{"formula": "O vacancy in a-InGaZnO₄ (quench rate 3 K/ps)", "case": "average over sites", "xc": "DD-PBE0 + transition-state theory with r2SCAN prefactors", "remark": "a learned potential made the glass; not checked against measurements", "log10 of the lowest-barrier hop's rate per second (charge +2, the vacancy moves, at 100 °C)": 2.8, "log10 of the lowest-barrier hop's rate per second (charge +2, the vacancy moves, at 250 °C)": 5.8}